DFT results

elementary step RhCl(PF₃)₂* + * → Rh(PF₃)₂* + Cl* on Rh(100) | harmonic transition-state theory on optB88-vdW//rev-vdW-DF2 (remark: the same calculation in rev-vdW-DF2 missed its lab check on barriers; it probably has a faster way to split) | log10 of the reactive uptake coefficient per gas-surface collision at T = 300 °C 0.0
*N₂H₄ → *NH₂NH + *H on CO*-precovered Ru(0001), 9.8 CO* nm⁻², in-plane cell area 1.02 nm² | harmonic transition-state theory on RPBE//rev-vdW-DF2 (remark: any barrier to entering the layer is left out) | log10(sr) at 300 °C, with sr the reactive sticking coefficient without blocking by the layer -8.2